Cd3Sc3As3SeS2 [Cm] by LDA -> energy relative to the composition-weighted average of CdScAsS and CdScAsSe in their R3m forms 0.062 meV per atom